Calculated properties

[DFT (r2SCAN)] Si in Fd-3m, Mn on Si's site at the 90° Shockley partial, Burgers vector 1/6⟨112⟩, line along ⟨110⟩, glide plane (111), core structure: glide set, with the double-period reconstruction, one defect per 15.4 Å of line: shortest bond length of Mn at the dislocation core in the -1 charge state = 2.36 Å, Löwdin charge on Mn at the dislocation core in charge state -1 = 0.90 e, Hirshfeld moment on the Mn atom at the dislocation core (q = -1) = 3.74 μB, distance of the lowest-energy site from the dislocation core centre, charge state -1 = 0.7 Å, excess Voronoi volume of its most stable site in the clean dislocation core, for charge state -1 = 2.2 %
[DFT (r2SCAN)] Ge in Fd-3m, Ge-site Mn impurity at the 90-degree Shockley partial dislocation, Burgers vector 1/6⟨112⟩, line along ⟨110⟩, glide plane (111), core structure: glide set, with the single-period reconstruction, one defect per 16.1 Å of line: shortest bond length of Mn at the dislocation core in the -1 charge state = 2.47 Å, Löwdin charge on Mn at the dislocation core in charge state -1 = 0.98 e, Hirshfeld moment on the Mn atom at the dislocation core (q = -1) = 3.95 μB, distance of the lowest-energy site from the dislocation core centre, charge state -1 = 1.2 Å, excess Voronoi volume of its most stable site in the clean dislocation core, for charge state -1 = -0.6 %